Calculated properties

When aluminum vanadium oxide (AlVO₄) (space group C222₁) is calculated with HSE06 hybrid DFT, the calculated Eg is 5.0 eV.
We ran r2SCAN+rVV10 on HgZnSe2 (space group I-42d) and found that its elastic stiffness C11 is 77.1 GPa, its elastic stiffness C12 is 53.1 GPa, its elastic stiffness C13 is 52.4 GPa, its elastic stiffness C33 is 73.6 GPa, its elastic stiffness C44 is 28.8 GPa and its elastic stiffness C66 is 29.4 GPa.
When Gd2O2(CO3) (space group Ama2) is calculated with r2SCAN meta-GGA, the electron density-of-states effective mass is 4.2 m0, the Nc at room temperature is 2.1e+20 cm⁻³, the E(next same-spin CB) − E(lowest CB) is 0.00 eV, the effective mass (holes) is 2.9 m0, the valence band DOS mass is 7.6 m0 and the effective DOS Nv (T = 300 K) is 5.2e+20 cm⁻³.
We ran r2SCAN meta-GGA on BaInNpO6 (space group P-31c) and found that its average Bader volume of Ba is 26.3 Å³, its average Bader volume of In is 12.0 Å³, its average Bader volume of Np is 13.3 Å³ and its average Bader volume of O is 17.0 Å³.